Computed values

Y3Si4 in Cmcm, #63, germanium replacing silicon (Ge_Si) (next to 2 Si), 1 out of 16 | HISS | density of states within about 0.4 eV of the Fermi energy: 0.270 states/eV per atom
CsRb2MgBr5 in Immm, #71 | EV93 | electron effective mass m*: 0.41 m0
BN in F-43m, Co substituting for B, 12.5% Co | DFT-LDA | net spin magnetic moment per cell: 0.000 μ_B | largest local spin magnetic moment μ_spin: 0.000 μ_B
HfSnS4 in P3m1, #156, neutral hafnium on the tin site (Hf_Sn) (site 1 of 2), 48 atoms per supercell, pure elements as reference | r²SCAN+D3(BJ) | formation enthalpy: -3.29 eV
Y2CBr2 in C2/m, #12 | GLLB-SC | theoretical energy band gap: 2.12 eV
SrMg6La5 in C2/m, #12, neutral magnesium vacancy (V_Mg) (next to 6 La, 6 Mg and 2 Sr), 24 atoms per supercell, pure elements as reference | HSE06 hybrid DFT (remark: doubtful: it includes the strain energy of another functional's geometry) | formation enthalpy: 1.18 eV
CrB-type VB | HSE06 hybrid DFT (remark: doubtful: it includes the strain energy of another functional's geometry) | E_f: -1.00 eV atom⁻¹ [observed: formation enthalpy -33.1 kcal/mol (298 K)]
CsFeMo2O8 in P-3, #147, neutral copper interstitial (Cu_i), 36 atoms per supercell, pure elements as reference | AM05 (remark: not the ground state; doubtful: it includes the strain energy of another functional's geometry) | formation enthalpy: 0.87 eV
SrAu4ZnIn, (100)-cut slab, thickness ≈ 7 Å, Ag substituted for the outermost Au | HSE06 hybrid DFT | theoretical energy band gap: 0.00 eV
Ba5Ca in Amm2, #38 | DFT (PBEsol) | E_f: 0.02 eV atom⁻¹
ZrTiCu2Si4 in P4mm, #99, neutral native silicon interstitial (Si_i), 32-site supercell | r2SCAN meta-GGA | displacement d_max of the most displaced host atom: 0.292 angstrom
ScSbO4 in I41md, Ge substituting for Sb, 1 in 4 | PET-OMat-S (machine-learned potential) | substitution energy: 1.52 eV
MgHgS2 in Pna21, #33, (010) face, d_slab = 4.1 Å | r2SCAN meta-GGA | surface energy γ: 0.36 J m⁻²
Ag2ClI in I-42d, #122 | GFN1-xTB (tight binding) | elastic stiffness constant C33: 48.26 GPa | elastic stiffness constant C44: 10.69 GPa | largest normal-mode wavenumber at the simulation cell's Brillouin-zone center: 201.6 cm⁻¹ | Poisson's ratio (Hill): 0.415 | longitudinal acoustic velocity (polycrystalline average): 3.153 km/s | isotropic aggregate V_S: 1.201 km/s
orthorhombic CsO4I, (001) face, d_slab = 14.4 Å | HSE06 hybrid DFT | theoretical energy band gap: 4.87 eV
RhCo2 in Fd-3m, #227, neutral rhodium on the cobalt site (Rh_Co), 24-atom supercell, Co-rich conditions | HSE06 hybrid DFT (remark: doubtful: it includes the strain energy of another functional's geometry) | formation enthalpy: 1.38 eV
Mn2Fe3Al4 in P-3m1, #164, (10-10) face, d_slab = 7.1 Å | PBEsol+SOC | WF: 4.20 eV
Ta3NbC2N2 in P-6m2, #187, (11-20) face, d_slab = 7.4 Å | r2SCAN meta-GGA | density of states within about 0.2 eV of the Fermi energy: 0.554 states/eV per atom
RuB in P-6m2, Pb substituting for Ru, 1 in 18 | DFT (PBEsol) | substitution energy: 6.15 eV
NbRuP in Pnma, #62, (010) face, d_slab = 3.7 Å | HSE06 hybrid DFT (remark: doubtful: it includes the strain energy of another functional's geometry) | surface energy γ: 2.65 J m⁻²
HfVCo4 in F-43m, #216, neutral hafnium vacancy (Vac_Hf), 24-site supercell | optB86b-vdW (remark: doubtful) | net spin magnetic moment per cell: 0.044 μ_B
W2CrSe4Te2 in P3m1, #156, nitrogen replacing selenium (N_Se) (site 1 of 4), 1 out of 16 | PBEsol+SOC | theoretical gap between the highest occupied and lowest unoccupied levels: 0.000 eV
MoSi2-type Ti2Pd, silver replacing palladium (Ag_Pd), 1 out of 9 | DFT (PBEsol) | substitution energy: 1.44 eV
Al5P4Sb in Cm, #8, (010) face, d_slab = 5.9 Å | r²SCAN+SOC (remark: doubtful: it includes the strain energy of another functional's geometry) | surface energy γ: 0.95 J m⁻²
Hf2GaN in P63/mmc, #194 | HSE12 | density of states within about 0.2 eV of the Fermi energy: 0.240 states/eV per atom
TiTa2WN4 in P3m1, Sb substituting for Ta (site 2 of 2), 12.5% Sb | DFT (PBEsol) | density of states within about 0.4 eV of the Fermi energy: 0.225 states/eV per atom
ZrAuCu4 in F-43m, neutral Au-on-Cu antisite, 24-atom cell | DFT (PBEsol) | density of states within about 0.4 eV of the Fermi energy: 0.445 states/eV per atom
CaRhBi2 in P4/nmm, #129 | DFT (PBEsol) | density of states within about 0.2 eV of the Fermi energy: 0.681 states/eV per atom
CaMgYZn in F-43m, #216, (110) face, d_slab = 5.2 Å | HSE06 hybrid DFT | density of states within about 0.2 eV of the Fermi energy: 0.506 states/eV per atom
La2Ni2GeSi in P4mm, neutral Ni vacancy, 24-atom cell | DFT-LDA | density of states within about 0.4 eV of the Fermi energy: 0.877 states/eV per atom
CeCu2Si2 in I4/mmm, #139, (100) face, d_slab = 4.0 Å | HISS | WF: 3.99 eV
Sr2CaP2O8 in R-3m, #166, tin replacing phosphorus (Sn_P), 1 out of 8 | PET-OMat-S (machine-learned potential) | substitution energy: 6.55 eV